When gaseous RuH2F2⁻ (doublet, anion of: difluorodihydridoruthenium) is calculated with r2SCAN-D4//ωB97X-D3(BJ), the electronic energy difference E(quartet) − E(doublet) is 0.15 eV.
We ran PBEsol on the fcc Cu(111) / 1 atomic plane of hcp Ti(0001) / fcc Cu(111) junction (listed from the bottom up, matched at 4:3:4 surface cells, strained by up to 0.4%, each crystal's close-packed rows turned from the last one's by 30° then 30°, the two leads twinned) (remark: the same calculation in r2SCAN missed its lab check; an idealized interface; a layer is distorted or partly rebuilt) and found that its work of adhesion (between the lower Cu and the Ti) is 3.60 J/m² and its work of adhesion between the titanium and the upper copper is 3.71 J m-2.
When interstitial C next to interstitial C in 4H-SiC [P63mc] (4H polytype, charge +1, spin 1/2, about Cs symmetry, nucleus: C with 1 C at 1.43 Å and 3 Si at 1.83 to 1.86 Å, 2.38 Å from the atom with the most spin) is calculated with PBEsol on HSE06 geometries, the isotropic ¹³C hyperfine coupling constant is 6.59 MHz, the b(¹³C) (where A∥ = a + 2b) is 8.89 MHz and the Voronoi atomic spin population ρ is 0.075 electrons.
When the gas-phase dissociative electron attachment e⁻ + WH2F2 → WHF2 + H⁻ is calculated with B2GP-PLYP-D3(BJ)//ωB97X-D3(BJ) (remark: not checked against measurements; a ground state's spin is unsure), the thermodynamic threshold (T = 0 K) is 2.42 eV.
We ran harmonic transition-state theory on RPBE//rev-vdW-DF2 on BNB(a) → BN(a) + B(a) on the Ir(211) facet and found that its log10(kf/s⁻¹) at 200 °C is 0.4, its log10(kf/s⁻¹) at 300 °C is 2.6, its log10(kf/s⁻¹) at 400 °C is 4.1 and its log10 kb (s⁻¹ per site, unit coverages) at 300 °C is -2.5.
When N on O's site next to interstitial H in beta-Ga2O3 [C2/m] (in its lowest form at each charge) is calculated with r2SCAN (remark: the pair may not be bound; not checked against measurements), the charge-state transition level (2+/0) referenced to the VBM is 0.25 eV, the ∂(ε(+2/0) − E_VBM)/∂P is -9 meV/GPa and the rate of change with pressure of EC − ET for the (+2/0) level is 54 meV/GPa.
When Hf on In's site next to a vacancy of In in bixbyite In2O3 [Ia-3] (charge -2, on the In site with 6 O at 2.18 Å and the In site with 6 O at 2.13 to 2.23 Å, atom: O with 1 Hf at 2.05 Å and 2 In at 2.07 to 2.11 Å, 2.1 Å from the defect) is calculated with PBEsol ΔSCF on r2SCAN geometries (remark: such values missed their lab check), the ΔBE(O 1s) vs. defect-free bulk is -1.00 eV.
We ran optB88-vdW//rev-vdW-DF2 on an adsorbed layer of OH on Si-terminated Mo5Si3(110) (lateral cell area: 1.01 nm²) (remark: not checked against measurements) and found that its adsorbate formation energy averaged over the layer, 13.9 nm⁻², with chemical potentials set by H2O(g) and H2(g) is -0.87 eV.